r²SCAN run on zirconium titanate (ZrTiO4) (P1) (remark: signs depend on the cell's orientation) finished: piezoelectric coefficient d31 = -1.2 pC/N, piezoelectric coefficient d32 = -1.8 pC/N, piezoelectric coefficient d33 = 0.3 pC/N, piezoelectric coefficient d34 = 0.4 pC/N, piezoelectric coefficient d35 = -1.7 pC/N, piezoelectric coefficient d36 = 5.5 pC/N
r²SCAN run on Ge1 N4 Si1 Zn2 (I-42m) (remark: signs depend on the cell's orientation) finished: piezoelectric coefficient d14 = -2.3 pC/N, piezoelectric coefficient d36 = -1.7 pC/N
r2SCAN+rVV10 and r2SCAN run on C6H15BrN3NaO3 (P31c) (remark: signs depend on the cell's orientation) finished: piezoelectric coefficient d11 = -0.2 pC/N, piezoelectric coefficient d15 = -3.2 pC/N, piezoelectric coefficient d31 = 0.2 pC/N, piezoelectric coefficient d33 = -0.1 pC/N
r2SCAN+rVV10 and HSE06 run on K6 Mn1 S4 (P6_3mc) (remark: signs depend on the cell's orientation) finished: piezoelectric coefficient d15 = 3.5 pC/N, piezoelectric coefficient d31 = 7.0 pC/N, piezoelectric coefficient d33 = -18.1 pC/N
r²SCAN run on DyAgSe2 (P212121) (remark: signs depend on the cell's orientation) finished: piezoelectric coefficient d14 = 1.8 pC/N, piezoelectric coefficient d25 = -1.3 pC/N, piezoelectric coefficient d36 = -4.9 pC/N
r2SCAN+rVV10 and r2SCAN run on half-Heusler LiMgBi (F-43m) (remark: signs depend on the cell's orientation) finished: piezoelectric coefficient d14 = 1.1 pC/N
r²SCAN run on Bi1 In1 Ni2 Ti2 (I-42d) (remark: signs depend on the cell's orientation) finished: piezoelectric coefficient d14 = 14.7 pC/N, piezoelectric coefficient d36 = 14.8 pC/N
r2SCAN+U and HSE06 run on HfV2O6 (Cm) (remark: signs depend on the cell's orientation) finished: piezoelectric coefficient d11 = -2.2 pC/N, piezoelectric coefficient d12 = 2.1 pC/N, piezoelectric coefficient d13 = 1.6 pC/N, piezoelectric coefficient d15 = 8.5 pC/N, piezoelectric coefficient d24 = 12.5 pC/N, piezoelectric coefficient d26 = 8.4 pC/N
r2SCAN+rVV10 and r2SCAN run on Al1 Sc1 Se5 Sr2 (Cmc2_1) (remark: signs depend on the cell's orientation) finished: piezoelectric coefficient d15 = 3.3 pC/N, piezoelectric coefficient d24 = 0.3 pC/N, piezoelectric coefficient d31 = -0.2 pC/N, piezoelectric coefficient d32 = 6.1 pC/N, piezoelectric coefficient d33 = -2.8 pC/N
r²SCAN run on ZnSiAsP (Cc) (remark: signs depend on the cell's orientation) finished: piezoelectric coefficient d31 = 1.0 pC/N, piezoelectric coefficient d32 = -0.9 pC/N, piezoelectric coefficient d33 = 0.0 pC/N, piezoelectric coefficient d35 = -0.2 pC/N
r2SCAN+U and HSE06 run on MnAlW2O8 (Pc) (remark: signs depend on the cell's orientation) finished: piezoelectric coefficient d11 = -0.4 pC/N, piezoelectric coefficient d12 = -1.1 pC/N, piezoelectric coefficient d13 = 1.1 pC/N, piezoelectric coefficient d15 = 4.7 pC/N, piezoelectric coefficient d24 = 1.9 pC/N, piezoelectric coefficient d26 = -1.1 pC/N
r2SCAN+rVV10 and r2SCAN run on NH4NaPO3F·H2O (Pc) (remark: signs depend on the cell's orientation) finished: piezoelectric coefficient d11 = 1.1 pC/N, piezoelectric coefficient d12 = 0.5 pC/N, piezoelectric coefficient d13 = -4.3 pC/N, piezoelectric coefficient d15 = -1.2 pC/N, piezoelectric coefficient d24 = 3.1 pC/N, piezoelectric coefficient d26 = 0.1 pC/N
r²SCAN run on Ga1 In1 S3 Se1 Zn1 (P1) (remark: signs depend on the cell's orientation) finished: piezoelectric coefficient d11 = 0.6 pC/N, piezoelectric coefficient d12 = -0.3 pC/N, piezoelectric coefficient d13 = 0.1 pC/N, piezoelectric coefficient d14 = -4.4 pC/N, piezoelectric coefficient d15 = 1.8 pC/N, piezoelectric coefficient d16 = -0.1 pC/N
r2SCAN and HSE06 run on europium(II) tetraborate (EuB4O7) (Pmn2_1) (remark: signs depend on the cell's orientation) finished: piezoelectric coefficient d15 = -2.6 pC/N, piezoelectric coefficient d24 = -0.9 pC/N, piezoelectric coefficient d31 = -2.0 pC/N, piezoelectric coefficient d32 = -1.2 pC/N, piezoelectric coefficient d33 = 0.4 pC/N
r²SCAN run on LiGaO2 (Pna21) (remark: signs depend on the cell's orientation) finished: piezoelectric coefficient d15 = 7.5 pC/N, piezoelectric coefficient d24 = 5.9 pC/N, piezoelectric coefficient d31 = 3.1 pC/N, piezoelectric coefficient d32 = 5.0 pC/N, piezoelectric coefficient d33 = -9.2 pC/N
r2SCAN and HSE06 run on Gd7 O12 Y1 (I2_12_12_1) (remark: signs depend on the cell's orientation) finished: piezoelectric coefficient d14 = 0.0 pC/N, piezoelectric coefficient d25 = 0.0 pC/N, piezoelectric coefficient d36 = 0.1 pC/N